transition-state theory on ωB97M-V//r²SCAN+rVV10 with a CCSD(T) cluster correction run on H-covered Si(110), reaction BCl3(g) + H* → BCl2* + HCl(g) (exchange with a surface group; the two bonds swap partners) at a surface Si atom, 1.25 nm² cell (remark: not checked against measurements) finished: log10 of the reaction rate per free site in s⁻¹ from the gas at 1 Torr and 400 °C = -12.2, log10 of the reaction rate per free site in s⁻¹ from the gas at 1 Torr and 600 °C = -8.8, log10 of the reaction rate per free site in s⁻¹ from the gas at 1 Torr and 800 °C = -6.7, log10 of the reaction rate per free site in s⁻¹ from the gas at 1 Torr and 1000 °C = -5.1, log10 of the rate coefficient in s⁻¹ for crossing the barrier out of the adsorbed state at 400 °C = -3.9, log10 of the rate coefficient in s⁻¹ for crossing the barrier out of the adsorbed state at 600 °C = -0.1